TiMoAl6 (Cmmm) was studied in PET-MAD-S 1.6 (machine-learned potential), where its isotropic shear modulus μ (Hill approximation) equals 98.25 GPa, its E_Hill equals 228.2 GPa, its ν_VRH equals 0.161, its polycrystalline P-wave velocity equals 7.620 km s⁻¹, its transverse wave speed cT in a polycrystalline solid equals 4.843 km s⁻¹ and its Debye characteristic temperature from elastic data equals 640.8 K.